the reaction ScCp2Cl* → ScCp2* + Cl* on Al/Sc-terminated Al3Sc(111) precovered with 10.3 Sc per nm², 2.03 nm² cell by r²SCAN+rVV10//rev-vdW-DF2 (remark: the same calculation in rev-vdW-DF2 missed its lab check on clean surfaces' barriers; the program warned about an electronic state; an adsorbed state may be short-lived; it may split as it lands; may include the slab's own magnetism) => forward activation barrier from the adsorbed reactant 0.08 eV
adsorbed Re_3 cluster on the clean (001) surface of C54-type TiSi2, most stable configuration found, no reaction with the surface by PBEsol (remark: the same calculation in r2SCAN+rVV10 missed its lab check; rests on an intact structure that is metastable against reacting with the surface; the flat form may be barely stable, or a saddle; the thin slab distorts; the surface is metastable, as it has a lower form) => E_f/atom, referenced to the bulk metal 1.85 eV, per-atom atomization energy of the supported cluster, to free atoms and the bare surface 6.94 eV
hydroxylated α-Al2O3(0001), with 15.3 bridging OH per nm², O atom (in a molecule with no bond to the surface; bonded to C and Hf; accepting an H bond from O) of intact adsorbed Hf(MeCp)2Me(OMe), coverage 0.73 per nm² by HSE06 ΔSCF on r²SCAN+rVV10 geometries (remark: its lab check passed, but had no case like this) => O 1s binding energy (referenced to the vacuum level of the adsorbate-free surface, calibrated to one measured line) 535.49 eV, EB(O 1s) − EB(substrate O 1s) 1.33 eV
atomic I adsorbed on Ni/Si-terminated NiSi(111) precovered with 6.0 I per nm², 1.16 nm² cell by optB88-vdW//rev-vdW-DF2 (remark: the same calculation in rev-vdW-DF2 missed its lab check on clean surfaces; the surface itself rearranges; the layer rearranges into a higher form than its reference, and a lower one may exist) => adsorption energy (negative values indicate binding) -1.47 eV, change in adsorption energy relative to the clean surface (positive = weaker binding) 1.33 eV
ZrHfO4 in P-1, Pd_i, atomically ordered alloy by DD-RSH-CAM (remark: a lower state may be missing; the carriers may be the host's own; a charge may not be stable; a further charge may be stable; this method missed its lab check) => highest stable charge state 4 e
interstitial O near the interface of SiO2 on the polar faces of Al0.25Ga0.75N, 0.4 Å into the amorphous SiO2 from interface 2, the N face, (000-1), of Al0.25Ga0.75N against SiO2, bonded to 1 N + 1 Si at charge +1, bonded to 1 Al + 1 Ga + 1 Si at charge -2 by TASK (remark: one site in one model; includes a wider rearrangement of the stack; the same calculation in HSE06 missed its lab check) => Et − Ev (+1/0), Al0.25Ga0.75N 1.25 eV
body-centered tetragonal NbO2 in I4_1/a, N_i by r²SCAN (remark: this charge state isn't settled) => Q_Bader(N), q = +3 -1.37 e, Q_Bader(N), q = +1 -1.38 e, Q_Bader(N), q = -3 -1.39 e
amorphous oxide of Ga and Zn in the atomic ratio 1:1, O atom (bonded to 2 Ga and 1 Zn; 3.32 Å from the defect) at an O vacancy holding two H (charge +2; as one H on metal and a hydroxyl; the missing O was bonded to 2 Ga and 1 Zn; nearest metals Ga at 1.9 Å, Ga at 1.9 Å, Ga at 3.5 Å, Zn at 3.8 Å and Ga at 3.8 Å) by HSE06 on r²SCAN geometries (remark: such values missed their lab check; a learned potential made the glass; includes a lasting rearrangement of the glass; the sign means little, as η is near 1) => ¹⁷O quadrupole coupling constant (C_Q) -5.37 MHz
wurtzite BeO in P63mc, Au on Be's site by DD-RSH-CAM (remark: this method missed its lab check on levels) => ZPL of the conduction-band-to-defect transition (initial charge state 0) 7.02 eV, reorganisation energy λ for electron capture by a centre of charge 0 1.32 eV, average phonon energy ⟨ħω⟩ for electron trapping at a defect of charge 0 96 meV, lower bound on the Huang–Rhys factor S for electron capture in charge state 0 13.7, classical barrier height Eb for radiationless electron capture at defect charge 0 6.17 eV, free-to-bound emission peak (radiative electron capture, initial q = 0) 5.70 eV
O vacancy in amorphous In2O3 (in cells of 150 atoms), site average by HSE06 (remark: a learned potential made the glass; probably too shallow; leaves out levels buried in the valence band, so may be too shallow; some of its traps are shallow in r2SCAN, and may ionise in a larger cell) => filled KS defect level referenced to the conduction-band minimum, charge 0 -0.61 eV
OH-terminated amorphous InGaZnO4 (6.9 OH nm⁻²), surface O atom (bonded to W of the adsorbate; accepting an H bond from O; 1.2 Å below the adsorbate-free surface's top heavy atom) beside the adsorbed product of the step O-H* + O-W(NtBu)2(NMe2)* → (O)2W(NtBu)2* + HNMe2 (earlier: W(NtBu)2(NMe2)2 binds at O-H and loses NMe2 as HNMe2), areal coverage of 0.86 per square nanometer by r²SCAN ΔSCF on r²SCAN+rVV10 geometries (remark: its lab check passed, but had no case like this; one small patch, and a learned potential made the glass; the surface is metastable, as it has a lower form; the product may have lower forms) => O 1s binding energy (referenced to the vacuum level of the adsorbate-free surface, calibrated to one measured line) 534.74 eV, EB(O 1s) − EB(substrate O 1s) 0.20 eV, O 1s initial-state shift vs. the substrate line 0.21 eV, final-state relaxation term in BE(O 1s) − BE(substrate O 1s) -0.01 eV
Ga atom inserted into amorphous Hf41Si11N48, largest interstitial voids as initial sites, relaxed, arithmetic mean over sites by PBEsol on r²SCAN geometries (remark: the same calculation in r2SCAN missed its lab check; a learned potential made the glass; single hops understate the barrier to diffusion) => minimum migration energy for one hop 1.02 eV, solution energy at the transition state of the lowest-barrier hop (bulk Ga reference) 1.69 eV
amorphous multicomponent oxide with In, Ga and Zn cations in a mole ratio of 1:2:1, O atom (of those within 4 Å) whose 1s level changes most at interstitial H (charge -1) by r²SCAN ΔSCF (remark: not checked against measurements; a learned potential made the glass; without the cell's charged background, about 0.2 eV higher per unit of positive charge; most sites include a lasting rearrangement of the glass; most sites probably have a lower form) => mean O 1s core-level binding-energy shift over the 3 sites bonded to 1 In, 1 Ga and 1 Zn (relative to the O mean in the defect-free film) -0.33 eV
a shorted capacitor of polar (Pca21) Hf0.5Zr0.5O2 (111) between Pt(111) electrodes, 6 cation planes thick, ordered alloy, fcc Pt strained to fit the film, abrupt single-domain model, polarization counted from cubic fluorite, with 1/2 O added for each outermost cation at its top interface, polarized away from the top interface by TASK on r²SCAN+rVV10 geometries (remark: not checked against measurements; an electrode reconstructed) => out-of-plane internal field E_int in the film (positive if parallel to the polarization) -6.0 MV/cm
amorphous Ga-Zn oxide (Ga:Zn = 5:1), O atom (neighbours Ga at 1.87 Å (which has 4 O), Ga at 1.88 Å (5 O), Ga at 1.89 Å (4 O); 2.45 Å from the defect) at an O vacancy (charge 0; the missing O was bonded to 2 Ga and 1 Zn; nearest metals Ga at 1.3 Å, Zn at 1.8 Å, Ga at 2.4 Å, Ga at 2.9 Å and Zn at 3.5 Å) by r²SCAN ΔSCF (remark: not checked against measurements; a learned potential made the glass) => core-electron binding energy shift ΔCEBE of O 1s from the O mean in the defect-free film 0.34 eV
one Mn adatom on the Mo(110) surface biaxially compressed by 1.5% by transition-state theory on RPBE with r²SCAN+rVV10's prefactor (remark: not checked against measurements) => single-path hopping rate in the most favourable direction at 25 °C 1.1e+08 s⁻¹, single-path hopping rate in the most favourable direction at 100 °C 8.1e+08 s⁻¹, single-path hopping rate in the most favourable direction at 250 °C 7.8e+09 s⁻¹, single-path hopping rate in the most favourable direction at 400 °C 2.7e+10 s⁻¹
β-Si3N4(0001) covered with NH2 (6.0 nm⁻²) and NH (6.0 nm⁻²), band of the N-H stretch of weakly hydrogen-bonded NH bonded to two Si (one mode per cell) at the reacting site after the step N-H* + Ru(EtCp)(dmpd) → N-Ru(EtCp)* + Hdmpd (dmpd = 2,4-dimethylpentadienyl), in-plane cell area of 1.5 nm² by rev-vdW-DF2 (remark: the product may have lower forms) => average length of the bonds undergoing the stretching vibration 1.032 Å
amorphous oxide of In and Ga in the atomic ratio 3:1, O atom (bonded to 2 In and 1 Ga; 3.16 Å from the defect) at interstitial H (charge -1; as H on metal; nearest metals In at 1.8 Å, In at 2.3 Å, Ga at 2.4 Å, Ga at 2.6 Å and Ga at 2.9 Å) by HSE06 on r²SCAN geometries (remark: such values missed their lab check; a learned potential made the glass; it may ionize in a larger cell; usually not the lowest form at this charge) => ¹⁷O quadrupole coupling constant (C_Q) 4.93 MHz
IrH(CO)4 adsorbed on Ir(111) with an O precoverage of 7.4 nm⁻², in-plane cell area 1.61 nm² by r²SCAN+rVV10//rev-vdW-DF2 (remark: the same calculation in rev-vdW-DF2 missed its lab check on clean surfaces; an adsorbed state may be short-lived) => adsorption energy (negative values indicate binding) -2.47 eV
glassy AlF3, ligand transfer F* + Sn(acac)2 → acac* + SnF(acac), which hands acac to a top Al atom (originally bonded to 5 F), surface area of 1.39 nm² per cell by RPBE//r²SCAN+rVV10 (remark: r2SCAN+rVV10 missed its lab check on barriers; a higher saddle may lie on the way; a lower path may exist; one site of one small amorphous model; the barrier may be largely the molecule's release from another site; the saddle may be that of another motion) => activation barrier relative to the adsorbed state 2.97 eV, transition-state energy relative to the separated reactants 2.04 eV, transition-state energy relative to the adsorbed products 2.24 eV
amorphous multicomponent oxide with In, Ga and Zn cations in a mole ratio of 2:1:3, H on metal at an O vacancy holding one H (charge -1; with two electrons trapped on metals) by r²SCAN (remark: such values missed their lab check, which had only other elements; a learned potential made the glass; most sites may ionize in a larger cell; some sites aren't minima in HSE06; some sites include a lasting rearrangement of the glass; most sites are probably less stable than at charge +1) => absolute ²H quadrupole coupling constant C_Q, averaged over 25 sites 0.055 MHz, minimum magnitude of the ²H quadrupolar coupling constant C_Q over 25 sites 0.033 MHz, upper end of the range of ²H C_Q magnitudes at 25 sites 0.090 MHz, 1σ scatter of absolute ²H C_Q values over 25 sites 0.013 MHz, ⟨abs(C_Q)⟩ of ²H over 4 sites bonded to 2 In 0.045 MHz, mean magnitude of the nuclear quadrupole coupling constant C_Q of ²H over the 5 sites bonded to 1 In and 1 Zn 0.064 MHz
4H-SiC, Mg replacing Si paired with vanadium replacing Si, 4H polytype, charge -2, C1 symmetry, local vibrational mode: the highest of 4, mostly of atoms other than the defect's Mg, in a phonon gap by RPBE at r²SCAN's lattice (remark: its lab check passed, but had no case like this) => harmonic wavenumber ν̃ 696 cm^-1
Si(110)/SiO2/HfO2 stack, O atom (bonded to 1 H at 0.97 Å and 3 Hf at 2.19 to 2.37 Å; bonded to the added H; 1.1 Å into the amorphous HfO2 from the SiO2/HfO2 interface nearest the channel's lower face) at interstitial H (charge +1; 1.2 Å into the amorphous HfO2 from the SiO2/HfO2 interface nearest the channel's lower face) in a stack by HSE06 (remark: one small model of the interface) => IAO-derived net atomic charge q(O) in the ground state -0.78 e
Hf_W in a-W36Si14N50, site average by RPBE on r²SCAN geometries (remark: not checked against measurements; a learned potential made the glass) => substitution energy relative to bulk Hf and bulk W -2.07 eV